Calculated properties

sinoite (disilicon dinitride oxide), sulfur dopant on an oxygen site | DFT (r2SCAN) | r<sub>min</sub>(S–Si), charge state q = +1 2.15 angstrom | off-center distance of the S dopant, charge state +1 0.80 angstrom | r<sub>min</sub>(S–Si), charge state q = 0 2.09 angstrom | off-center distance of the S dopant, charge state 0 0.76 angstrom | r<sub>min</sub>(S–Si), charge state q = -2 2.21 angstrom | off-center distance of the S dopant, charge state -2 1.70 angstrom
β-silicon nitride [P6<sub>3</sub>/m, hexagonal], sulfur dopant on a nitrogen site, on the 2c site with 3 Si neighbours at a mean 1.73 Å | hybrid DFT (HSE06) | r<sub>min</sub>(S–Si), charge state q = +1 2.10 angstrom | off-center distance of the S dopant, charge state +1 0.01 angstrom | r<sub>min</sub>(S–Si), charge state q = -1 2.04 angstrom | off-center distance of the S dopant, charge state -1 0.24 angstrom